Within HSE06, the point defect O_i in o-HfO2 (#29) (charge +1, spin 1/2, about C1 symmetry, nucleus: Hf with 8 O at 2.04 to 2.30 Å, 2.19 Å from the atom with the most spin) (remark: this charge is never the stable one; the electron may be partly the host's own; the isotropic part lacks core polarization) is found to have an isotropic ¹⁷⁷Hf hyperfine coupling a of -8.83 MHz and an axial ¹⁷⁷Hf hyperfine coupling b (A∥ = a + 2b) of -0.31 MHz.